Computed values

Formula	Symmetry	System	Method	Volume [Å³ per atom]
BiSb3Se6	R3m	-	PBE+D3(BJ)	26.7
Fe2CoPd5	P4/mmm	+0.75% biaxial strain in the (100) plane	PET-OMat-S (machine-learned potential)	14.2